DFT results

crystal  symmetry  functional  result
monoclinic Sr₂CuPdO₄  P2₁/m, monoclinic  r²SCAN+rVV10  computed E_g (direct) 0.95 eV
triclinic V₆O₁₁  P-1, triclinic  r²SCANh  computed E_g (direct) 0.34 eV; mass density 4.71 g/cm^3